Q: What does DFT-r2SCAN give for TiTaCN (#166)?
A: The average DOS within approximately ±0.2 eV of the Fermi level is 0.327 states/eV per atom.

Task: estimate the DFT-r2SCAN result for Ag₄SrPbO₄ (#5).
Answer: average high-frequency dielectric constant 6.104 and static refractive index n(0) averaged over directions 2.471